Calculated properties

Stillinger-Weber (force field) run on Hg3Se2Te(010) (Cc, #9), t_film = 13.3 Å finished: surface energy = 0.48 J/m2
DFT-LDA run on hafnium zirconium niobium nitride (HfZr3NbN5) (Imm2, #44), (010) surface, t_film = 9.0 Å (remark: doubtful: it includes the strain energy of another functional's geometry) finished: surface energy = 1.83 J/m2
DFT (PBEsol) run on V-Cr-Co compound V2CrCo (P4/mmm, #123), (110) surface, t_film = 4.1 Å finished: surface energy = 2.83 J/m2
MEAM (force field) run on Co (Fm-3m), (110) surface, 3.7 Å film finished: surface energy = 2.12 J/m2; vs expt.: Co (Fm-3m): mean surface energy 2.282 J/m² (high temperature, near melting point)
r2SCAN meta-GGA run on thallium copper zirconium sulfide (Tl2Cu2ZrS4) (C2/m, #12), (010) surface, t_film = 3.7 Å finished: surface energy = 0.37 J/m2
MACE-MPA-0+D3(BJ) (machine-learned potential) run on lanthanum iron aluminum oxide (La2FeAlO6) (I4/m, #87), (100) surface, t_film = 5.4 Å (remark: not the ground state) finished: surface energy = 1.22 J/m2
DFT-LDA run on Mg-Co compound Mg4Co (C2/c, #15), (001) surface, t_film = 7.8 Å (remark: doubtful: it includes the strain energy of another functional's geometry) finished: surface energy = 1.02 J/m2
HISS run on Mg-Sc-In compound MgSc3In2 (P-3m1, #164), (10-10) surface, t_film = 4.3 Å (remark: doubtful: it includes the strain energy of another functional's geometry) finished: surface energy = 1.28 J/m2
BLYP run on Co-Pd-Sn compound CoPdSn2 (P-3m1, #164), (10-10) surface, t_film = 6.8 Å (remark: doubtful: it includes the strain energy of another functional's geometry) finished: surface energy = 0.69 J/m2
HISS run on Mg2SeTe(110) (I-42d, #122), t_film = 13.1 Å (remark: doubtful: it includes the strain energy of another functional's geometry) finished: surface energy = 0.44 J/m2
EAM (force field) run on Pt-Ni-Cu compound PtNi2Cu3 (P-6m2, #187), (11-20) surface, t_film = 7.7 Å finished: surface energy = 2.04 J/m2
PET-MAD-S 1.6 (machine-learned potential) run on indium aluminum nitride (In4AlN5) (Cm, #8), (010) surface, t_film = 5.1 Å finished: surface energy = 1.64 J/m2
r2SCAN+rVV10 run on orthorhombic RuB2(100), t_film = 7.1 Å (remark: doubtful: it includes the strain energy of another functional's geometry) finished: surface energy = 3.05 J/m2
r2SCAN meta-GGA run on strontium calcium germanide (SrCaGe) (F-43m, #216), (110) surface, t_film = 13.0 Å finished: surface energy = 0.69 J/m2
DFT (PBEsol) run on tin selenide (Sn2Se3) (R-3c, #167), (0001) surface, t_film = 9.7 Å finished: surface energy = 0.20 J/m2
PBEsol+D3(BJ) run on Al2Ga3NP4(010) (Cm, #8), t_film = 7.5 Å (remark: doubtful: it includes the strain energy of another functional's geometry) finished: surface energy = 1.22 J/m2
HSE06 hybrid DFT run on CrPd3Au (C2/c), (001) surface, 4.5 Å film (remark: not the ground state; doubtful: it includes the strain energy of another functional's geometry) finished: surface energy = 1.17 J/m2
r2SCAN meta-GGA run on Ag3Al (C2/c), (001) surface, 11.7 Å film finished: surface energy = 0.89 J/m2
DFT (PBEsol) run on lanthanum nickel tin silicide (LaNiSnSi) (Cmcm, #63), (001) surface, t_film = 8.6 Å finished: surface energy = 1.15 J/m2
vdW-DF3-opt1 run on barium silicide (Ba2Si) (Pnma, #62), (001) surface, t_film = 10.0 Å finished: surface energy = 0.54 J/m2
r2SCAN meta-GGA run on RuRhCo (I4mm), (110) surface, 9.3 Å film (remark: doubtful: it includes the strain energy of another functional's geometry) finished: surface energy = 2.62 J/m2
DFT (PBEsol) run on Ta-Mo-Ni-Al compound TaMoNiAl (F-43m, #216), (110) surface, t_film = 8.7 Å finished: surface energy = 2.31 J/m2
DFT (PBEsol) run on ZrNb3N4 (P-6m2), (11-20) surface, 7.5 Å film finished: surface energy = 2.84 J/m2
DFT (PBEsol) run on iron iridium boride (FeIrB) (Fdd2, #43), (100) surface, t_film = 8.4 Å finished: surface energy = 2.50 J/m2
DFT (PBEsol) run on aluminum phosphide (AlP3) (R-3m, #166), (11-20) surface, t_film = 10.6 Å finished: surface energy = 0.87 J/m2
r2SCAN meta-GGA run on La-Au-Zn compound LaAu2Zn2 (I4/mmm, #139), (100) surface, t_film = 6.1 Å finished: surface energy = 1.12 J/m2
HSE06 hybrid DFT run on Ta-Mo compound Ta5Mo2 (I4/mmm, #139), (001) surface, t_film = 11.4 Å (remark: doubtful: it includes the strain energy of another functional's geometry) finished: surface energy = 2.96 J/m2
HSE06 hybrid DFT run on nickel lead fluoride (NiPbF6) (R-3, #148), (10-10) surface, t_film = 4.5 Å finished: surface energy = 0.35 J/m2
AM05 run on Zr-Au-Al compound ZrAuAl2 (Cmcm, #63), (001) surface, t_film = 13.4 Å (remark: doubtful: it includes the strain energy of another functional's geometry) finished: surface energy = 1.89 J/m2
r2SCAN+rVV10 run on Cu-In compound Cu3In2 (P-3m1, #164), (0001) surface, t_film = 21.5 Å finished: surface energy = 1.30 J/m2
vdW-DF run on Pd-Ag-Sn compound Pd3Ag2Sn (Cmmm, #65), (010) surface, t_film = 18.4 Å (remark: doubtful: it includes the strain energy of another functional's geometry) finished: surface energy = 0.98 J/m2
HSE06 hybrid DFT run on Y-Sc-Pd-In compound YSc2Pd4In (R-3m, #166), (10-10) surface, t_film = 5.4 Å (remark: doubtful: it includes the strain energy of another functional's geometry) finished: surface energy = 1.25 J/m2